| Crystal | Symmetry | Functional | Direction-averaged optical dielectric constant | Directionally averaged long-wavelength refractive index | Optical birefringence (extraordinary minus ordinary) |
|---|---|---|---|---|---|
| cesium strontium chloride (CsSrCl3) | P4/mbm | DFT (PBEsol) | 2.684 | 1.638 | 0.018 |